optB88-vdW run on (0 0 1) Fe2CoPd surface [Cmcm, no. 63], 6.1 Å thick (remark: doubtful: it includes the strain energy of another functional's geometry) finished: surface energy = 2.18 J/m2
LDA run on SrFe2As2 [I4/mmm], (101) surface, 7.5 Å film (remark: doubtful: it includes the strain energy of another functional's geometry) finished: surface energy = 1.46 J/m2
vdW-DF-cx run on (0 0 1) PdNi5 surface [P2/m, no. 10], 12.2 Å thick (remark: doubtful: it includes the strain energy of another functional's geometry) finished: surface energy = 2.76 J/m2
PBEsol run on (1 0 0) ZrGa3 surface [I4/mmm, no. 139], 9.7 Å thick finished: surface energy = 1.72 J/m2